Calculated properties

When a surface Ni atom (bonded to H and 4 Si, and to Ge of the adsorbate; 0.1 Å above the adsorbate-free surface's top heavy atom) beside reacted GeH4 (split into GeH3 (on Ni and Si) and H (on Si)) on clean NiSi(010) surface (indexed in Pnma with b as the shortest axis) (adsorbed at an areal density of 0.89/nm²) is calculated with r2SCAN+rVV10 (remark: the thin slab distorts; the surface is metastable, as it has a lower form; other products may be lower), the length of the Ni–H bond is 1.67 angstrom, the length of the shortest nickel–silicon bond is 2.24 angstrom, the d_max(Ni–Si) is 2.41 angstrom and the Ni–Ge bond length to the adsorbate is 2.60 angstrom.
When an In atom (bonded to 6 O at 2.13 to 2.42 Å) in amorphous In2O3 (defect-free, quenched sample 3) is calculated with r2SCAN (remark: such values missed their lab check, which had only other elements; a learned potential made the glass), the ¹¹⁵In quadrupole coupling C_Q (eQV_zz/h) is 135 MHz and the asymmetry ηQ of the quadrupole coupling tensor is 0.62.
We ran r2SCAN on the (111) intrinsic stacking fault in a zinc-blende ZnSe₀.₇₅S₀.₂₅ random alloy (in the absence of segregation) and found that its normal displacement across the fault (positive for expansion) is 0.021 angstrom.
When the reaction Si-C + H2O → Si-OH + H-C of one molecule with one Si-C bond in H-containing amorphous SiBCN (8 at.% H, simulated as Si₂₈B₂₄N₅₄C₈H₁₀) (site-averaged over 3 representative bonds) is calculated with r2SCAN on r2SCAN+rVV10 geometries (remark: the same calculation in r2SCAN+rVV10 missed its lab check on reaction energies; the glass is a bond-switching model; this glass's gap and easiest reactions may be those of defects; many such bonds gave no path; at some sites the attacked bond doesn't fully break), the energy of reaction from the separated gas molecule and glass, negative when energetically favored is 1.89 eV.
When an inhibitor layer of butanethiol (bound by BuSH + OH* → C4H9S* + H2O) on Si(100)-(2×1), with one OH and one H on each dimer, and every OH on the same side of the row (1.18 nm² cell) is calculated with HSE06-D3(BJ)//r2SCAN+rVV10 (remark: r2SCAN+rVV10 missed its lab check on layers' densities and losses; this layer may not form), the reaction energy per molecule for raising the grafting density from 0 to 0.8 nm⁻² is -0.40 eV, the reaction energy per molecule for raising the grafting density from 0.8 to 1.7 nm⁻² is -0.41 eV, the reaction energy per molecule for raising the grafting density from 1.7 to 2.5 nm⁻² is -0.30 eV and the reaction energy per molecule for raising the grafting density from 2.5 to 3.4 nm⁻² is -0.27 eV.
When an O atom (neighbours Ga at 1.85 Å (which has 3 O), Ga at 1.85 Å (4 O), Zn at 2.00 Å (4 O); 2.86 Å from the defect) at an O vacancy (charge +1; the missing O was bonded to 1 In, 2 Ga and 1 Zn; nearest metals Ga at 1.8 Å, Zn at 2.3 Å, Ga at 2.4 Å, In at 2.5 Å and Ga at 3.6 Å) in amorphous In-Ga-Zn-O (In:Ga:Zn = 1:2:1) is calculated with HSE06 on r2SCAN geometries (remark: not checked against measurements; a learned potential made the glass; this form is never the stable one in HSE06), the isotropic hyperfine interaction constant of the ¹⁷O nucleus is -46.6 MHz, the ¹⁷O hyperfine coupling Axx (smallest-magnitude principal value) is -33.6 MHz, the principal ¹⁷O HFCC (middle in magnitude) is -33.8 MHz and the largest-magnitude principal value of the ¹⁷O hyperfine tensor is -72.3 MHz.
We ran LAK on r2SCAN geometries on an In atom (with a share of the trapped electrons; neighbours O at 2.07, 2.13 and 2.13 Å; H at 2.34 Å; nearest metal In at 2.97 Å; 1.66 Å from the defect) at an O vacancy holding one H (charge -1; as H on metal; the missing O was bonded to 3 In and 1 Zn; nearest metals In at 1.7 Å, In at 2.0 Å, In at 2.3 Å, In at 3.5 Å and In at 3.9 Å) in amorphous In-Ga-Zn-O (In:Ga:Zn = 10:1:1) (remark: such values missed their lab check, which had only other elements; a learned potential made the glass; it may ionize in a larger cell; metals trap two of the electrons, and in HSE06 such forms are almost never as stable as charge +1; the sign means little, as η is near 1) and found that its ¹¹⁵In quadrupole coupling C_Q (eQV_zz/h) is 202 MHz and its asymmetry ηQ of the quadrupole coupling tensor is 0.91.
We ran HSE06 on Ir on Al's site in wurtzite AlN (P63mc) (remark: spin-orbit coupling matters here, and is left out; less sure for a partly filled d or f shell; the host's gap may be too narrow) and found that its trap level Et − Ev (1-/2-) is 4.31 eV, its trap depth Ec − Et (1-/2-) is 1.28 eV, its trap level Et − Ev (2-/3-) is 5.06 eV and its trap depth Ec − Et (2-/3-) is 0.54 eV.
We ran r2SCAN on substitutional F at the O site in a-InGaZnO with In:Ga:Zn = 5:1:6 (charge +1, as a fluoride ion, with F bonded to Zn at 1.98 Å, Zn at 2.19 Å, In at 2.30 Å) (remark: a learned potential made the glass) and found that its highest harmonic LVM wavenumber of the defect in a rigid host is 405 1/cm and its Bader charge of that F is -0.81 e.
When a magnesium dopant on a silicon site complexed with a nitrogen dopant on a carbon site in 4H-carborundum (4H polytype, charge -1, Cs symmetry, local vibrational mode: the 2nd highest of 2, in a phonon gap) is calculated with RPBE at r2SCAN's lattice (remark: its lab check passed, but had no case like this), the harmonic wavenumber ν̃ is 705 1/cm.
We ran r2SCAN+rVV10 on the HfCl₄ adsorption complex on clean Cu(110) (molecular adsorption, coverage 0.93 nm⁻²) and found that its shortest bond from adsorbate Hf to surface Cu is 2.72 angstrom, its shortest bond from adsorbate Cl to surface Cu is 2.33 angstrom and its maximum change in Hf–Cl bond length upon adsorption is 0.171 angstrom.
We ran scalar-relativistic Hartree-Fock on a free pair of neutral nickel and thallium atoms (lowest-lying state found, unrestricted orbitals) (remark: unlike r2SCAN's) and found that its net number of unpaired spins at a separation of 0.8 Å is 3, its net number of unpaired spins at a separation of 1.2 Å is 3, its net number of unpaired spins at a separation of 1.3 Å is 3, its net number of unpaired spins at a separation of 1.4 Å is 3, its net number of unpaired spins at a separation of 1.5 Å is 3 and its net number of unpaired spins at a separation of 1.6 Å is 3.
When the reaction SiH4(g) + H* → SiH3* + H2(g) (exchange with a surface group; the molecule's Si atom gives one of its own H atoms to the leaving group, and takes the surface's) at a surface Si atom on H-terminated Si₀.₅Ge₀.₅(001)-(2×1), pseudomorphically strained to Si (−2.0%) (2.36 nm² supercell) is calculated with ωB97M-V//r2SCAN+rVV10 with a CCSD(T) cluster correction (remark: not checked against measurements; one random arrangement of the alloy), the E_ads before reaction (negative = bound) is -0.26 eV, the net reaction energy including product desorption, from separated reactants to separated products is -0.14 eV, the reaction energy to the adsorbed product state, referenced to the separated reactants, before desorption is -0.19 eV and the product desorption energy is 0.05 eV.
When the gas-phase reaction NbCl5(OMe2) → NbCl5 + Me2O is calculated with r2SCAN-D4//PBE0-D3(BJ) (remark: not checked against measurements), the bond dissociation energy at 298 K (as an enthalpy) is 68.5 kJ mol⁻¹.
We ran r2SCAN+rVV10//rev-vdW-DF2 on CO₂ on the N/Ti-terminated (100) surface of TiN (remark: the same calculation in rev-vdW-DF2 missed its lab check on binding energies) and found that its adsorption Gibbs free energy ΔG_ads(T, p) at T = 200 °C and p = 10 Pa, harmonic approximation is 0.09 eV, its adsorption Gibbs free energy ΔG_ads(T, p) at T = 300 °C and p = 10 Pa, harmonic approximation is 0.34 eV and its adsorption Gibbs free energy ΔG_ads(T, p) at T = 400 °C and p = 10 Pa, harmonic approximation is 0.60 eV.
When an inhibitor layer of diethyl disulfide (bound by Et2S2 → 2 C2H5S*) on clean W(110) (surface cell area 1.48 nm²) is calculated with RPBE//r2SCAN+rVV10 (remark: r2SCAN+rVV10 missed its lab check on layers' densities and losses), the maximum coverage before sites run out or added molecules gain over 2.1 eV less than the first is 2.0 molecules per nm².
When the boron interstitial in diamond (carbon) (neutral charge state with 1 unpaired electron) is calculated with PBEsol (remark: from a small supercell, whose images affect the defect strongly), the dNN(B–C) is 1.57 angstrom, the spring constant for stretching between boron and the closest carbon atom is 17.6 eV/Å², the interatomic distance r_B–C (2nd nearest C) is 1.57 angstrom, the bond-stretching force constant between boron and its 2nd closest carbon atom is 16.1 eV/Å², the interatomic distance r(B–C) to the 3rd closest C atom is 1.59 angstrom and the B–C stretching force constant for the 3rd nearest C atom is 14.1 eV/Å².
We ran TASK on an O vacancy near the interface of HfO2/SiO2 on Si(001) (2.2 Å into the amorphous SiO2 from interface 4, the lower (001) face of Si against SiO2, at a site bonded to 2 Si) (remark: one site in one model; one charge is only metastable; the same calculation in HSE06 missed its lab check) and found that its ε(+1/0) − E_VBM, Si is -0.71 eV.
We ran r2SCAN+rVV10 on the reaction Si-O + H2 → Si-H + H-O of one molecule with one Si-O bond in borophosphosilicate glass with three B and two P to 14 Si (modelled as Si28B6P4O75) (at one 1.62 Å bond picked as typical, with the attacked Si bonded to 4 O, and the leaving O to 2 Si at an angle of 143° to the bond, at the transition state) (remark: the glass is a bond-switching model; a higher saddle may lie on the way) and found that its imaginary-mode wavenumber with the rest of the host held rigid is 718 1/cm, its Si–O distance (attacked atom to leaving atom) is 1.84 angstrom, its Si–H distance (attacked atom to the molecule's attacking atom) is 1.63 angstrom, its distance between the molecule's attacking and transferred hydrogen atoms is 1.24 angstrom and its leaving O–transferred H separation is 1.07 angstrom.
We ran HISS on one added water molecule (whole or as two hydroxyls) in amorphous Ga-Zn oxide (Ga:Zn = 1:1) (at a site beside a void where it rests at charge 0 as two hydroxyls, with O bonded to Zn at 2.10 Å, Zn at 2.16 Å, Ga at 2.16 Å, and O bonded to Ga at 1.88 Å, Zn at 2.17 Å, Zn at 2.44 Å) (remark: a learned potential made the glass; not checked against measurements, and a related check on crystals missed; one site in one model) and found that its E_2OH − E_molecule is -0.32 eV.
We ran B2GP-PLYP-D3(BJ)//ωB97X-D3(BJ) on gaseous CH2I2 (name: diiodomethane) (remark: not checked against measurements) and found that its ionization energy (adiabatic, cation rearranged) is 9.01 eV, its vertical electron affinity EA_v is 0.17 eV and its EA_ad (anion is a loosely bound fragment complex) is 1.09 eV.
When the gas-phase reaction [BeH2]2 → 2 BeH2 is calculated with PBE0-D3(BJ) (remark: not checked against measurements), the dissociation enthalpy (T = 298 K) is 144.9 kJ mol⁻¹ and the entropy of reaction at 298 K and 1 bar is 119 J/(mol K).
We ran r2SCAN on a scandium dopant on a cerium site in ceria (ceric oxide) (Fm3̄m) (remark: the spin is unsure) and found that its number of unpaired electrons in the +2 charge state is 1, its number of unpaired electrons in the +1 charge state is 0.0, its number of unpaired electrons in the -1 charge state is 0.0 and its local magnetic moment on the Sc atom in charge state +2, within its PAW sphere is -0.01 μ_B.
When the Si-O bond-breaking step in the etching of borosilicate glass by aqueous F⁻ (cluster model Si(OH)₃-OB(OH)₂) (with 3 extra explicit water molecules and 1 M etchant, via an associative route) is calculated with LC-ωPBE-D3(BJ)/SMD//B3LYP-D4 (remark: this method missed its lab check), the activation free energy at 25 °C (largest rise from the reactants or any earlier minimum) is 56.5 kJ mol⁻¹ and the log10(k_Eyring/s⁻¹) per bond at 25 °C with 1 mol/L etchant is 2.9.